DFT results

[DFT-LDA] PtCuO4 (space group I41md, No. 109): net moment = 0.0 μB/atom
[optB88-vdW] RuFeIr4 (space group Pmmm, No. 47): net moment = 0.3 μB/atom
[DFT (PBEsol)] PbGd2NiO5 (space group Immm, No. 71): net moment = 1.7 μB/atom
[DFT-LDA] Fe2CoCuB4 (space group Imm2, No. 44): net moment = 0.2 μB/atom
[PBEsol+SOC] CoSnCl6 (space group R-3, No. 148): net moment = 0.4 μB/atom
[HSE06 hybrid DFT] erbium monophosphide (space group P63/mmc, No. 194): net moment = 1.5 μB/atom
[r2SCAN meta-GGA] Hf4MnCu (space group P4/mmm, No. 123): net moment = 0.4 μB/atom
[mBEEF] KTiF2Cl2 (space group P4/mmm, No. 123): net moment = 0.2 μB/atom
[MS0] LuMn2Sn2 (space group I4/mmm, No. 139) (remark: not the ground state): net moment = 0.0 μB/atom
[HSE06 hybrid DFT] MgV2ZrO6 (space group R3, No. 146), ferromagnetic (10-10) sheets with alternating magnetization: net moment = 0.0 μB/atom
[AM05] dimanganese nitride (space group P-31m, No. 162), 120° spin structure: net moment = 0.0 μB/atom
[LAK] CrOCl, sheet, -1% uniaxial strain in its plane, at right angles to a shortest lattice vector: net moment = 1.0 μB/atom
[rVV10] Fe3SnSe2 (space group P63/mmc): net moment = 1.1 μB/atom
[TM] HfFe2Al (space group P4/mmm, No. 123), ordered P4/mmm structure with 33% unlike-atom pairs: net moment = 0.1 μB/atom
[MGGAC] CsCrTe2 (space group R3m): net moment = 0.8 μB/atom
[DFT-LDA] TiVS2Se2 (space group P-3m1, No. 164): net moment = 0.0 μB/atom